- AlAs2Ga2P (space group P3m1), (11-20) surface, 8.0 Å slab: PBE calculated band gap 1.18 eV